Computed values

crystal & space group & system & method & median mean free path Λ of thermal energy carriers [nm] & thermal-conductivity-weighted median phonon group velocity [km s⁻¹] & median heat-carrier lifetime [ps] \\
\hline
RuHfTe & F$\bar{4}$3m, no. 216 & at 600 kelvin & DFT (r2SCAN) & 23 & 2.4 & 8.0 \\
MgGaAlTe2Se2 & C2 & at 600 K & r2SCAN+rVV10 & 41 & 2.0 & 18 \\
ordered In$_{0.5}$Al$_{0.5}$P & P$\bar{4}$m2, no. 115 & at 600 kelvin & DFT (r2SCAN) & 120 & 3.1 & 36 \\
Y2MnSe4 & Fd-3m & at 300 K & r2SCAN+rVV10 & 93 & 2.0 & 37 \\
vanadium pentoxide & Pnma, no. 62 & at 300 kelvin & r2SCAN+rVV10 & 8.9 & 2.7 & 3.6 \\
CeHf3O8 & P1 & at 600 K & DFT (r2SCAN) & 11 & 2.7 & 3.5 \\
scandium(III) telluride & Immm, no. 71 & at 300 kelvin & r2SCAN+rVV10 & 28 & 2.0 & 17 \\
Zn$_{4}$O$_{3}$S & I$\bar{4}$2m, no. 121 & at 300 kelvin & DFT (r2SCAN) & 170 & 3.0 & 50 \\
Cr$_{4}$CoMgO$_{8}$ & F$\bar{4}$3m, no. 216 & at 600 kelvin & r2SCAN+U & 100 & 4.1 & 19 \\
MoVSrO$_{6}$ & P1, no. 1 & at 300 kelvin & r2SCAN+U & 19 & 3.1 & 5.6 \\
Bi2MgPtO6 & P21/c & at 600 K & DFT (r2SCAN) & 19 & 2.3 & 7.9 \\
U$_{2}$FeS$_{5}$ & C2/c, no. 15 & at 600 kelvin & DFT (r2SCAN) & 18 & 2.2 & 6.3 \\